First-principles data

## tetragonal MgCuZn2Se4 (I-42m)
DFT (LDA) results
formation energy: -0.5 eV per atom

## tetragonal Ba2PbGeO6 (P4/mmm)
SevenNet-l3i5 (machine-learned potential) results
formation energy: -1.9 eV per atom

## rhombohedral dicalcium nitride (Ca2N) (R-3m)
HSE06+D3(BJ) results
formation energy: -0.8 eV per atom

## cubic IrPt (Pm-3m)
DFT-r2SCAN results
formation energy: 0.4 eV per atom

## tetragonal Mg2CdTe3 (I4/mmm)
MS-PBEl results
remark: doubtful: it includes the strain energy of another functional's geometry
formation energy: -0.6 eV per atom

## CuSi (F-43m)
DFT (LDA) results
formation energy: 0.7 eV per atom

## trigonal Hf3SnS5Se3 (P3m1)
DFT (LDA) results
remark: doubtful: it includes the strain energy of another functional's geometry
formation energy: -1.3 eV per atom

## rhombohedral Ge3S5Se (R3)
r²SCAN+rVV10 results
formation energy: -0.3 eV per atom

## tetragonal Ca2Ir4ZnSi3 (P-4m2)
AM05 results
formation energy: -0.8 eV per atom

## trigonal Ta3W2Mo4 (P-3m1)
DFT-r2SCAN results
formation energy: -0.1 eV per atom

## monoclinic SnPb5SeTe5 (Cm)
PET-OMAD-S (machine-learned potential) results
formation energy: -0.4 eV per atom

## cubic K2HfRuO6 (Fm-3m)
MS2 results
remark: doubtful: it includes the strain energy of another functional's geometry
formation energy: -2.1 eV per atom